compound; symmetry; system; method; remark; result
ZnO; -; substitutional Ru impurity at the Zn site, total magnetic moment 4 μB for q = +2 and 5 μB for q = +1, metastable configuration at q = +2; HISS; -; "configuration-coordinate difference ΔQ between the q = +2 and q = +1 equilibrium geometries 7.27 amu^½ Å; maximum displacement of any atom between the q = +2 and q = +1 geometries 0.91 Å"
near-interface O dangling bond bonded to three Hf for a-HfO2 on 1L-WS2; -; 1.5 Å into the a-HfO2 from interface 2; HSE06+D3(BJ); "one site in one model; the defect moves or rebonds away from this site; this method missed its lab check; includes rebonding"; configuration-coordinate difference ΔQ between the +1 and -1 charge states 8.4 amu^½ Å
monoclinic HfO2; No. 14; substitutional Si impurity at the Hf site neighboring a substitutional W impurity at the Hf site, overall spin moment 0 μB when the defect charge is +2, 1 μB when it is +1; HISS; -; "configuration-coordinate difference ΔQ between the q = +2 and q = +1 equilibrium geometries 1.57 amu^½ Å; maximum displacement of any atom between the q = +2 and q = +1 geometries 0.11 Å"
rutile SnO2; -; substitutional vanadium impurity at the Sn site, overall spin moment 1 μB when the defect charge is 0, 2 μB when it is -1; HISS; -; "configuration-coordinate difference ΔQ between the q = 0 and q = -1 equilibrium geometries 1.11 amu^½ Å; maximum displacement of any atom between the q = 0 and q = -1 geometries 0.09 Å"
4H-SiC; -; substitutional As impurity at the Si site neighboring a Si vacancy, both on k sites of Si, spin moment 2 μB in charge state -1 and 1 μB in charge state -2; HISS; the spin is unsure; "configuration-coordinate difference ΔQ between the q = -1 and q = -2 equilibrium geometries 0.79 amu^½ Å; maximum displacement of any atom between the q = -1 and q = -2 geometries 0.08 Å"
GaP; -; substitutional Hf impurity at the Ga site, overall spin moment 1 μB when the defect charge is 0, 2 μB when it is -1; DD-r²SCAN; -; "configuration-coordinate difference ΔQ between the q = 0 and q = -1 equilibrium geometries 1.05 amu^½ Å; maximum displacement of any atom between the q = 0 and q = -1 geometries 0.04 Å"
β-Ga2O3; No. 12; substitutional Co impurity at the Ga site, Ga site with 6 O ligands, mean bond length 2.00 Å, net spin moment 0 μB when the charge is 0 and 1 μB when it is -1, metastable geometry at charge -1; HISS; "the spin is unsure; a lower electronic state was found"; "configuration-coordinate difference ΔQ between the q = 0 and q = -1 equilibrium geometries 2.04 amu^½ Å; maximum displacement of any atom between the q = 0 and q = -1 geometries 0.20 Å"
Ga-site vacancy near the interface of Al2O3 on GaAs(001) terminated by Ga; -; GaAs side of interface 1 (upper cation-terminated (001) face, against Al2O3), 3.2 Å deep, coordinated by 4 As; HSE06; "one site in one model; includes a wider rearrangement of the stack; the defect moves or rebonds away from this site; not converged with the cell's size; this method missed its lab check; includes rebonding"; configuration-coordinate difference ΔQ between the +3 and +1 charge states 11.2 amu^½ Å
monoclinic ZrO2; -; substitutional Ni impurity at the Zr site, overall spin moment 1 μB when the defect charge is +1, 2 μB when it is 0; r2SCAN; "the same atoms are lower as another defect; the spin is unsure"; "configuration-coordinate difference ΔQ between the q = +1 and q = 0 equilibrium geometries 1.74 amu^½ Å; maximum displacement of any atom between the q = +1 and q = 0 geometries 0.22 Å"
N vacancy near the interface of SiO2 deposited on the polar faces of GaN; -; 3.2 Å into the GaN from interface 2 (N-face (000-1) GaN against SiO2), site bonded to 4 Ga; HSE06; "one site in one model; not converged with the cell's size; this method missed its lab check; includes rebonding"; configuration-coordinate difference ΔQ between the +3 and +1 charge states 12.9 amu^½ Å
rutile TiO2; -; substitutional Ir impurity at the Ti site, overall spin moment 3 μB when the defect charge is +2, 2 μB when it is +1; r2SCAN; depends on the cell's size; "configuration-coordinate difference ΔQ between the q = +2 and q = +1 equilibrium geometries 1.27 amu^½ Å; maximum displacement of any atom between the q = +2 and q = +1 geometries 0.08 Å"
diamond cubic Si; Fd-3m; Se on Si's site next to Sn on Si's site, net spin 0 μB at charge +2 and 1 μB at charge +1; r2SCAN; -; "configuration-coordinate difference ΔQ between the q = +2 and q = +1 equilibrium geometries 0.73 amu^½ Å; maximum displacement of any atom between the q = +2 and q = +1 geometries 0.04 Å"
wurtzite BeO; P63mc; F on O's site, net spin 0 μB at charge -1 and 1 μB at charge -2; HISS; one charge is never the lowest (negative U); "configuration-coordinate difference ΔQ between the q = -1 and q = -2 equilibrium geometries 1.98 amu^½ Å; maximum displacement of any atom between the q = -1 and q = -2 geometries 0.39 Å"
low quartz (SiO2); -; substitutional Al impurity at the Si site neighboring a substitutional C impurity at the Si site, overall spin moment 1 μB when the defect charge is 0, 0 μB when it is -1; r2SCAN; -; "configuration-coordinate difference ΔQ between the q = 0 and q = -1 equilibrium geometries 5.83 amu^½ Å; maximum displacement of any atom between the q = 0 and q = -1 geometries 0.68 Å"
V_O defect in the interface region of Si2N2O on Si(001); -; a-Si2N2O side, 1.9 Å from interface 1, site with 2 Si nearest neighbors; HSE06; "one site in one model; one charge is only metastable; this method missed its lab check; includes rebonding"; configuration-coordinate difference ΔQ between the +2 and 0 charge states 6.2 amu^½ Å
GaN; -; substitutional Fe impurity at the Ga site neighboring a H interstitial, total magnetic moment 5 μB for q = +1 and 4 μB for q = 0, metastable configuration at q = 0; HISS; -; "configuration-coordinate difference ΔQ between the q = +1 and q = 0 equilibrium geometries 2.81 amu^½ Å; maximum displacement of any atom between the q = +1 and q = 0 geometries 0.30 Å"